DFT results

Q: What does harmonic transition-state theory on rev-vdW-DF2 give for CH$_{3}$OH(ads) → CH$_{3}$O(ads) + H(ads) on Ru(0001) at a PF$_{3}$ precoverage of 2.9 nm⁻² (simulation cell of 1.02 nm² in the surface plane) (remark: this method missed its lab check on clean surfaces' barriers; any barrier to entering the layer is left out)?
A: The log10 of the reactive sticking probability at 300 °C, assuming no blocking by the layer is -1.9.